## baddeleyite (ZrO2), Zr-site Nb, minimum-energy configuration at every charge state
DD-r2SCAN results
remark: the supercell may bias an open shell's anisotropy; not checked against measurements
lowest eigenvalue of the elastic dipole tensor in charge state -1, with the Fermi level at the VBM (positive for lattice expansion): -0.7 eV
P2 (principal elastic dipole components ordered P1 ≤ P2 ≤ P3, positive = expansive), q = -1, EF = E_VBM: 0.7 eV
largest principal elastic dipole component, q = -1, Fermi level referenced to and set at the VBM (positive sign for lattice dilation): 5.7 eV

## wurtzite-type GaN with magnesium substituted on 25% and tungsten on 8.33% of the cation sites, stress-free, Ga32Mg12W4N48 SQS supercell, one configuration
DFT-r2SCAN results
remark: not checked against measurements
ε⊥^S (static, E ⊥ c): 11.31
static dielectric tensor component ε33 at fixed strain: 12.56

## electron ionization of gaseous Mo(C2H4)(CO)2 with neutral loss of Mo(C2H4)(CO) to leave CO⁺ and 2 free electrons
r2SCAN-D4//ωB97X-D3(BJ) results
remark: not checked against measurements; a ground state's spin is unsure
thermochemical threshold at 0 K: 16.13 eV

## the aqueous equilibrium [Mn(OH)2(H2O)3] ⇌ [Mn(OH)3(H2O)]⁻ + H2O + H⁺
PBE0-D3(BJ)/SMD//B3LYP-D4 with no outer waters and a literature proton hydration energy results
remark: the same calculation in ωB97M-V/SMD missed its lab check; the method's mean absolute error on like measurements is 4.1 log units
ionisation constant pKa at 25 °C: 13.8

## the gas-phase dissociative ionization e⁻ + B(GeH3)Cl2 → BCl2 + GeH3⁺ + 2 e⁻
ωB97M-V//ωB97X-D3(BJ) results
remark: not checked against measurements
thermochemical threshold at 0 K: 11.39 eV

## α-quartz SiO2, native O interstitial neighboring a native O interstitial, charge +1, spin 1/2, about C2 symmetry, nucleus: O with 1 O at 1.16 Å, part of the defect and with the most spin, mean of 2 alike
PBEsol on HSE06 geometries results
a_iso(¹⁷O): -11.6 MHz
anisotropic ¹⁷O hyperfine coupling constant b (A∥ = a + 2b): -83.3 MHz
¹⁷O quadrupolar coupling constant CQ: 8.32 MHz
Voronoi spin population of the atom: 0.485 electrons

## monolayer of SnSe isostructural with SnS, -2% in-plane biaxial strain, no polar off-centering, same unit cell as the polar structure
DFT-PBEsol results
remark: not checked against measurements; it has no polar well
energy relative to the polar phase: 0.00 meV per 4-atom cell

## Si(100)-(2×1):H with one H per dimer atom, reaction Si-H* + Ru(C6H6)(chd) → Si-Ru(C6H6)(chd·H)* (Ru(C6H6)(chd) = (benzene)(1,3-cyclohexadiene)ruthenium), slab cell with a surface area of 1.18 nm²
r2SCAN+rVV10 results
interatomic distance across the newly formed H–C bond in the relaxed product: 1.09 Å
interatomic distance across the newly formed Ru–Si bond in the relaxed product: 2.49 Å

## gas-phase reaction LuBr3 → LuBr2 + Br
CCSD(T)//PBE0-D3(BJ) results
remark: not checked against measurements
ΔH_diss(298 K) of the bond: 438.9 kJ/mol

## elementary step cyclo[C(CH2CH3)CHCH(O)CHCH]* + O* -> cyclo[C(CHCH3)CHCH(O)CHCH]* + OH* on the Ru(10-11) surface
rev-vdW-DF2 results
remark: not checked against measurements
reaction energy with each species adsorbed separately: -0.01 eV

## H2O adsorbed on GaN(0001), with H on three in four of the top Ga atoms, coverage 0.95 per nm², intact
HSE06-D3//r2SCAN+rVV10 results
remark: not checked against measurements; the slab has an unscreened polarization field
energy of adsorption, negative when adsorption is favorable: -1.34 eV

## gaseous TaF4(SMe), name: tetrafluoro(methanethiolato)tantalum
ωB97M-V//ωB97X-D3(BJ) results
change in cation energy upon geometry optimization from the neutral structure: -0.90 eV
E(anion, optimized) − E(anion, neutral geometry): -0.47 eV

## wurtzite AlN containing 25 at.% indium relative to total cations, stress-free, Al36In12N48 SQS supercell, one configuration
r2SCAN+rVV10 results
remark: this method missed its lab check
optical dielectric constant normal to the c-axis: 4.79
εzz^∞ (z ∥ c): 5.01

## amorphous HfO2 with 6.7 OH per nm², reaction O-H* + Hf(NMe2)4 → O-Hf(NMe2)3* + HNMe2 (Hf(NMe2)4 = tetrakis(dimethylamido)hafnium) at a full inhibitor layer of bis(dimethylamino)dimethylsilane (bound by SiMe2(NMe2)2 + H* → SiC4H12N* + C2H7N; 1.7 per nm²), 1.19 nm² cell
r2SCAN+rVV10 results
remark: includes a rearrangement of the surface; one patch of a glass that a learned potential made
reacting H–N bond distance at the saddle point: 1.46 Å
reacting Hf–O bond distance at the saddle point: 2.19 Å
reacting O–H bond distance at the saddle point: 1.10 Å
reacting Hf–N bond distance at the saddle point: 2.30 Å

## reaction Al(CH3CH(CH2)CH3)(Cp)* → Al(CH3CH(CH2)CH3)* + (Cp)* on Al-terminated Al3Ti(110)
rev-vdW-DF2 results
remark: the saddle has no imaginary mode on a rigid slab
r(Al···C) of the scissile bond in the transition structure: 2.80 Å
net Bader charge on the adsorbate in the activated complex: -0.64 e
change in forward activation energy on including zero-point energy: 0.00 eV

## Si–N bond-breaking reaction between HF and Si(NHSiH3)2F-NHSiH3 (silicon nitride in the cluster approximation) under aqueous conditions, extra explicit waters: 3, etchant: 1 M, mechanism: associative
LC-ωPBE-D3(BJ)/SMD//B3LYP-D4 results
remark: this method missed its lab check; in ωB97M-V/SMD it lies below a neighboring minimum, so is no barrier from that side
G(TS2) − G(separated reactants) for H transfer at 25 °C: 30.7 kJ/mol

## the gas-phase reaction InBr3(thf) → InBr3 + THF, thf: tetrahydrofuran
r2SCAN-D4//PBE0-D3(BJ) results
remark: this method missed its lab check
ΔH_diss(298 K) of the bond: 100.9 kJ/mol

## heavily thallium-doped SiGe (F-43m, 1.5×10²¹ dopant atoms/cm³ on 6.25% of the silicon sites), long-range-ordered alloy, regularly spaced neutral dopants, constrained to the pristine r2SCAN cell, no SO coupling
DFT-r2SCAN results
remark: not checked against measurements
shift of the valence band maximum on doping, referenced to the host atomic cores: 0.320 eV
remaining spectral weight at the top of the valence band: 81 %
Tl character of the VBM: 8.7 %
ΔEC on doping (host-core aligned): 0.105 eV
spectral weight PKm(k) of the conduction band edge state: 95 %
Tl contribution to the conduction band minimum: 2.9 %

## amorphous SiBCN with 8% H (modelled as Si28B24N54C8H10), reaction B-C + H2 → B-H + H-C of one molecule with one B-C bond, at one 1.55 Å bond picked as typical, with the attacked B bonded to 2 N and 1 C, and the leaving C to 2 B and 2 Si at angles of 99°, 111° and 118° to the bond
r2SCAN+rVV10 results
remark: the glass is a bond-switching model; this glass's gap and easiest reactions may be those of defects
ZPE correction to the energy of the unreacted molecule next to the bond (relative to the free gas and bare glass): 0.09 eV
zero-point contribution to the energy of reaction (referenced to the isolated molecule and pristine glass): 0.28 eV

## Ni(tmeda)Cl adsorbed on Al/Ni-terminated NiAl(110), tmeda: tetramethylethylenediamine
rev-vdW-DF2 results
remark: some starts fell apart, so it may be short-lived
net Bader charge of the adsorbate: -0.98 e
adsorption-induced work function change at a coverage of one adsorbate per 1.64 nm²: -1.18 eV
upper end of the adsorbate's harmonic vibrational spectrum: 3056 cm-1

## beta-IrSn4, r2SCAN-relaxed structure
DFT-HSE06 results
average carrier speed at the Fermi level: 8.13 ×10⁵ m/s

## CH3CH2OH* → CH3CHOH* + H* on Rh(111) precovered with 9.9 CO/nm², lateral cell area: 1.01 nm²
harmonic transition-state theory on r2SCAN+rVV10//rev-vdW-DF2 results
remark: the same calculation in rev-vdW-DF2 missed its lab check on clean surfaces' barriers; includes a transfer of charge that depends on the cell, and is probably overstated; the barrier may be too high, as the path starts above the reactants' lowest state; the barrier may be too low, as DFT didn't follow the whole path; the slab's lower magnetic state isn't used
log10 of the reverse reaction rate per site in s⁻¹ at unit coverages and 300 °C: 6.3

## nitrogen substituting for oxygen in amorphous indium gallium zinc oxide (In:Ga:Zn = 1:1:4), O site, original bond lengths 1.82 Å (Ga), 1.90 Å (Zn), 1.94 Å (Zn), Fermi energy at the CBM, relative to ½N2 and ½O2
HISS results
remark: a learned potential made the glass; not checked against measurements, and a related check on crystals missed; one site in one model
energy of formation for charge state +1: 5.96 eV
energy of formation for charge state -1: 3.92 eV

## a Si dangling bond (backed by three Si) with added O near the interface of HfO2 on Si(001), 0.6 Å into the Si from interface 1, the upper (001) face of Si against HfO2
HISS results
remark: one site in one model; the site was built around H, so may be tight; a lower structure may be missing; the passivant also bonds to other atoms; not checked against measurements
Eb(O) at constant q = -1 (vs. free O atom, Eb > 0 means bound): 6.45 eV
dissociation energy to release a free O atom with the Fermi level at midgap of Si (positive if bound): 5.96 eV
O detachment energy to a free atom (electron chemical potential at the Si conduction band bottom, positive if bound): 6.45 eV